| Compound | System | Functional | Remark | Greatest recoil energy of any of the slab's O atoms [eV] | Greatest recoil energy of any of the slab's Hf atoms [eV] |
|---|---|---|---|---|---|
| monoclinic-phase HfO2(-111) without adsorbates | one impact of a neutral 25 eV Ar atom, normal impact, aimed 0.1 Å from the top Hf atom, perpendicular distances of the path 1.69 Å to O level with the top and 0.10 Å to Hf 0.9 Å below the top, slab temperature 0 K | r2SCAN molecular dynamics | the total energy wasn't well conserved; one trajectory, not a mean | 1.48 | 11.03 |